First-principles data

W substituting for Al at the Σ5 (210)[001] symmetric tilt grain boundary in L12 Al3Sc, substituting on the most open Al site, one solute atom per 1.12 nm²
functional: DFT-r2SCAN
remark: not checked against measurements
energy of the segregated solute minus that of the solute on a substitutional site in bulk Al3Sc: -0.47 eV